Computed values

Crystal, Symmetry, Theory, Result
TaNb₂Mo₅, I4/mmm, DFT (r2SCAN), density of states at the Fermi energy including spin-orbit interaction 0.53 per eV per atom
LaMg₅Ir₂, Immm, DFT (r2SCAN), density of states at the Fermi energy including spin-orbit interaction 0.40 per eV per atom; SOC-corrected cohesive energy 3.55 eV per atom
Mn₂TaGa, P4/mmm, DFT (r2SCAN), density of states at the Fermi energy including spin-orbit interaction 0.59 per eV per atom
Ta4In, C2/m, DFT (r2SCAN), density of states at the Fermi energy including spin-orbit interaction 0.91 per eV per atom
Ta₃MnB₇, Cmcm, DFT (r2SCAN), density of states at the Fermi energy including spin-orbit interaction 0.28 per eV per atom; SOC-corrected cohesive energy 6.92 eV per atom
Ru₄Pt₃, I4/mmm, DFT (r2SCAN), density of states at the Fermi energy including spin-orbit interaction 0.77 per eV per atom; SOC-corrected cohesive energy 5.72 eV per atom
Ag₃Bi₄O₁₂, Im3̄, DFT (r2SCAN), density of states at the Fermi energy including spin-orbit interaction 0.25 per eV per atom
Ti₂Rh₂Au, P4/mbm, DFT (r2SCAN), density of states at the Fermi energy including spin-orbit interaction 0.65 per eV per atom
La₈RhPt₂, C2/m, DFT (r2SCAN), density of states at the Fermi energy including spin-orbit interaction 0.94 per eV per atom; SOC-corrected cohesive energy 4.85 eV per atom
AgNp₂I₈, C2/m, r2SCAN+rVV10, density of states at the Fermi energy including spin-orbit interaction 0.47 per eV per atom
Ta₂Mo₉, C2/m, DFT (r2SCAN), density of states at the Fermi energy including spin-orbit interaction 0.47 per eV per atom
Ca₂Rh₃Ir₂B₄, Fmmm, DFT (r2SCAN), density of states at the Fermi energy including spin-orbit interaction 0.33 per eV per atom; SOC-corrected cohesive energy 5.94 eV per atom
HfPt6Zn5, Cmmm, DFT (r2SCAN), density of states at the Fermi energy including spin-orbit interaction 0.20 per eV per atom; SOC-corrected cohesive energy 4.41 eV per atom
La2IrCu, P21/m, DFT (r2SCAN), density of states at the Fermi energy including spin-orbit interaction 0.70 per eV per atom; SOC-corrected cohesive energy 5.03 eV per atom
Pd₄Au₄In, I4/mmm, DFT (r2SCAN), density of states at the Fermi energy including spin-orbit interaction 0.35 per eV per atom
Sc₂TaNbGe₂, P4̄m2, DFT (r2SCAN), density of states at the Fermi energy including spin-orbit interaction 0.45 per eV per atom